First-principles data

low-density amorphous InGaZnO4 (4.75 g/cm³), O atom (bonded to 2 In and 1 Ga; 3.32 Å from the defect) at an O vacancy holding one H (charge -1; as H on metal; the missing O was bonded to 3 In; nearest metals In at 2.0 Å, In at 2.2 Å, In at 2.3 Å, Ga at 3.2 Å and Zn at 3.6 Å) by LAK on r2SCAN geometries (remark: such values missed their lab check; a learned potential made the glass; it may ionize in a larger cell; metals trap two of the electrons, and in HSE06 such forms are almost never as stable as charge +1) -> quadrupole coupling C_Q of ¹⁷O 5.17 MHz